{"formula": "gas-phase reaction VOCl3 + H2O → VOCl2(OH) + HCl", "xc": "r2SCAN-D4//PBE0-D3(BJ)", "remark": "not checked against measurements", "298 K reaction enthalpy [kJ/mol]": 3.6}
{"formula": "single H2O molecule on a suspended graphene membrane with one hydrogen-passivated pore (ten atoms of two fused rings removed, 8 edge sites, one H per site)", "xc": "RPBE-D3(0) on r2SCAN+rVV10 geometries", "remark": "r2SCAN+rVV10 missed its lab check on the few such cases measured; partly strain, at r2SCAN+rVV10's lattice constant; only a gas that has settled in a well meets a barrier", "energy at the top of the permeation barrier, measured from the gas-phase level [eV]": -0.138}